r2SCAN+SOC predicts that Cu substituting for Au (site 1 of 3) in Y4PtAu3 (space group Pmm2) (1 in 12) has a density of states within about 0.4 eV of the Fermi level of 0.616 states/eV per atom.